Compound  System  Functional  Remark  Result
surface-hydroxylated ($\bar{1}$11)-oriented monoclinic HfO$_2$ carrying 2.3 terminally bound and 2.3 bridged OH per nm²  inhibitor layer of aniline (bound by aniline + OH* → C6H6N* + H2O), lateral cell area: 1.31 nm²  optB88-vdW//r²SCAN+rVV10  r2SCAN+rVV10 missed its lab check on layers' densities and losses  incremental reaction energy per molecule from 0 to 0.8 molecules per nm² 0.12 eV
bare Ru(0001)  inhibitor layer of (tert-butyl)(dimethylamino)dimethylsilane (bound by SiMe2(tBu)(NMe2) → SiC8H20N* + ½ H2), 1.57 nm² cell  RPBE//r²SCAN+rVV10  r2SCAN+rVV10 missed its lab check on layers' densities and losses  incremental reaction energy per molecule from 0 to 0.6 molecules per nm² 0.83 eV
OH-terminated disordered RuO$_2$ layer on Ru(0001) at 3.8 OH/nm², modelling native ruthenium oxide  inhibitor layer of butylphosphonic acid (bound by BuPO3H2 + OH* → PC4H10O3* + H2O), lateral cell area: 1.57 nm²  rev-vdW-DF2//r²SCAN+rVV10  r2SCAN+rVV10 missed its lab check on layers' densities and losses; its electronic state is in doubt; one patch of a glass that a learned potential made; sensitive to the site  incremental reaction energy per molecule from 0 to 0.6 molecules per nm² -1.62 eV
TiN (100), bare  inhibitor layer of 1-hexene (bound by BuCHCH2 → C6H11* + ½ H2), lateral cell area: 1.78 nm²  rev-vdW-DF2//r²SCAN+rVV10  r2SCAN+rVV10 missed its lab check on layers' densities and losses; this layer may not form  incremental reaction energy per molecule from 0 to 0.6 molecules per nm² -0.48 eV
GaN(0001) with θ(OH) = 0.75 and θ(H$_2$O) = 0.25 per top-layer Ga atom  inhibitor layer of aniline (bound by aniline + OH* → C6H6N* + H2O), lateral cell area: 1.05 nm²  HSE06-D3(BJ)//r²SCAN+rVV10  r2SCAN+rVV10 missed its lab check on layers' densities and losses; sensitive to the site; some protons have moved; the slab has a lower form; this layer may not form  incremental reaction energy per molecule from 0 to 1 molecules per nm² -0.06 eV
bare molybdenum(110)  inhibitor layer of iodoethane (bound by EtI → C2H5* + I*), lateral cell area: 1.54 nm²  r²SCAN+rVV10  this method missed its lab check on layers' densities and losses  incremental reaction energy per molecule from 0 to 0.7 molecules per nm² -3.95 eV
bare tantalum(110)  inhibitor layer of aniline (bound by aniline → C6H6N* + ½ H2), lateral cell area: 1.23 nm²  optB88-vdW//r²SCAN+rVV10  r2SCAN+rVV10 missed its lab check on layers' densities and losses  incremental reaction energy per molecule from 0 to 0.8 molecules per nm² -3.20 eV
bare tungsten(110)  inhibitor layer of (tert-butyl)(dimethylamino)dimethylsilane (bound by SiMe2(tBu)(NMe2) → SiC8H20N* + ½ H2), lateral cell area: 1.48 nm²  RPBE//r²SCAN+rVV10  r2SCAN+rVV10 missed its lab check on layers' densities and losses; its electronic state is in doubt  incremental reaction energy per molecule from 0 to 0.7 molecules per nm² 0.61 eV